Simulation summary

Crystal & Symmetry & Functional & Magnetization M [Bohr magnetons per atom] \\
\hline
Ti3Co3GaGe2 & P-62m & r2SCAN meta-GGA & 0.00 \\
CsV3Se2S & P21/m & r2SCAN+D4 & 0.00 \\